At the PBEsol level, Sb replacing Nb (Sb_Nb) in niobium monoxide [#221] (x_Sb = 8.33%) shows an average DOS within approximately ±0.4 eV of the Fermi level of 0.396 states/eV per atom.

At the PET-OMat-S (machine-learned potential) level, AgAl₃Co₈Ta₄ [#139] shows a bulk modulus of 184 GPa.